{"formula": "α-cristobalite SiO2(101) with 4.9 single silanols per nm²", "case": "loss peak (mostly the O-H stretch of weakly hydrogen-bonded OH bonded to Si; the lower in wavenumber of 2 such) in the infrared difference spectrum (after less before, reacting groups only, field normal to the surface, 20 cm-1 line width) of the step O-H* + GaMe3 → O-GaMe2* + CH4, 1.6 nm² cell", "xc": "r2SCAN+rVV10", "remark": "not checked against measurements; the product may have lower forms", "IR intensity loss per cell (equivalent single line of the same peak height) [km/mol]": 18}
{"formula": "hydroxylated (-111) surface of monoclinic ZrO2 with 4.5 bridging OH groups per nm²", "case": "loss peak (mostly the O-H stretch of hydrogen-bonded OH bonded to two Zr) in the infrared difference spectrum (after less before, reacting groups only, field normal to the surface, 20 cm-1 line width) of the step O-H* + O-HfCl3* → (O)2HfCl2* + HCl (earlier: HfCl4 binds at O-H and loses Cl as HCl), 1.3 nm² supercell", "xc": "r2SCAN+rVV10", "remark": "not checked against measurements; the product may have lower forms", "IR intensity loss per cell (equivalent single line of the same peak height) [km/mol]": 52}
{"formula": "β-Si3N4(0001) functionalized with NH2 at 6.0/nm² and NH at 6.0/nm²", "case": "loss peak (mostly the N-H stretch of hydrogen-bonded NH2 bonded to Hf and Si) in the infrared difference spectrum (after less before, reacting groups only, field normal to the surface, 20 cm-1 line width) of the step N-HfCl3* + NH3 → N-HfCl2(NH2)* + HCl (earlier: HfCl4 binds at N-H and loses Cl as HCl), 1.5 nm² supercell", "xc": "r2SCAN+rVV10", "remark": "not checked against measurements; the product may have lower forms", "IR intensity loss per cell (equivalent single line of the same peak height) [km/mol]": 30}
{"formula": "hydroxylated monoclinic HfO2(001), with 7.6 bridging OH per nm²", "case": "loss peak (mostly the O-H stretch of hydrogen-bonded OH bonded to two Hf; the 2nd highest in wavenumber of 3 such) in the infrared difference spectrum (after less before, reacting groups only, field normal to the surface, 20 cm-1 line width) of the step O-H* + (O)2HfCl2* → (O)3HfCl* + HCl (earlier: HfCl4 binds at O-H and loses Cl as HCl, then the grafted group loses Cl as HCl to another O-H; one surface proton had also moved), 1.1 nm² cell", "xc": "r2SCAN+rVV10", "remark": "not checked against measurements; the product may have lower forms", "IR intensity loss per cell (equivalent single line of the same peak height) [km/mol]": 3.0}
{"formula": "clean (111) surface of iridium", "case": "loss peak (mostly the umbrella of CH3 bonded to Si) in the infrared difference spectrum (after less before, reacting groups only, field normal to the surface, 20 cm-1 line width) of the step Cl* + SiMe3* → SiMe3Cl (earlier: SiMe3Cl dissociates at its bond to Cl), 1.0 nm² supercell", "xc": "r2SCAN+rVV10", "remark": "not checked against measurements; the product may have lower forms", "IR intensity loss per cell (equivalent single line of the same peak height) [km/mol]": 3.8}